Computed values

HSE06 hybrid DFT predicts that Sb on B's site in h-BN (P63/mmc) has a distance from the Sb atom to its nearest neighbour, N (charge -2) of 2.03 Å and a displacement of the Sb atom from the lattice site (charge -2) of 1.12 Å. HSE06 hybrid DFT gives Sb_{Al} in wurtzite aluminum nitride a distance from the Sb atom to its nearest neighbour, N (charge +2) of 1.96 Å, a displacement of the Sb atom from the lattice site (charge +2) of 0.01 Å, a distance from the Sb atom to its nearest neighbour, N (charge 0) of 2.06 Å, a displacement of the Sb atom from the lattice site (charge 0) of 0.05 Å, a distance from the Sb atom to its nearest neighbour, N (charge -1) of 2.10 Å and a displacement of the Sb atom from the lattice site (charge -1) of 0.25 Å.